r2SCAN gives a neutral oxygen monovacancy (V_O) in Ba₂Y(CO₃)₂F₃ in Pbcn (Wyckoff position 8d at (0.2, 0.12, 0.86), in the O-rich limit) a unrelaxed formation energy of 5.25 eV and a change of net moment of 0.0 μB. r2SCAN with HSE06 band edges gives Zr on Sr's site in tetragonal SrZrO3 in I4/mcm (in the growth that favours it most) (remark: further charges may be stable; The perfect crystal gains by a distortion that a defect or a carrier set off in another calculation, so it is probably unstable at 0 K, and these numbers are for the undistorted form) a formation energy with Fermi level at valence band top (charge +2) of -7.05 eV, a formation energy with Fermi level at valence band top (charge +1) of -2.54 eV and a formation energy with Fermi level at valence band top (charge 0) of 2.63 eV. r2SCAN gives Sr₇In₃O₂(110) surface in Cmmm (terminated by Sr over In, Sr and In and, on the other side, terminated by In over Sr) a mean surface energy of 0.66 J/m² and a mean tensile surface stress averaged over directions of 0.7 N/m. r2SCAN+rVV10 predicts that BiSbTe₃(001) surface in P2/m (terminated by 2 Te over BiSb) has a cleavage energy of 20.0 meV/Å² and a tensile surface stress averaged over directions of 0.2 N/m. r2SCAN gives dilute-limit Ag incorporation in ThCr2Si2-type SrCo₂Si₂ (remark: it replaces Co) a heat of solution at saturation of 1.69 eV and a change of volume of 8.9 Å³ per solute atom. HSE06 predicts that the (11-1) surface of BeAs2 in C2/c (ending in Be3As3 over 4 As, from the bulk band edges) has an ionization energy of 5.06 eV. r2SCAN with HSE06 band edges gives In on Mo's site in Bi3InMo2O12 in C2/c a unpaired electrons (charge +2) of 1, a unpaired electrons (charge 0) of 1, a unpaired electrons (charge -1) of 0.00, a unpaired electrons (charge -2) of 1 and a unpaired electrons (charge -3) of 0.00. r2SCAN+rVV10 with HSE06 band edges predicts that nitrogen at the tellurium position (N_Te) in Zn₂TeSe in R3m has a transition level above valence band (0/-1) of 0.06 eV and a transition level below conduction band (0/-1) of 1.48 eV.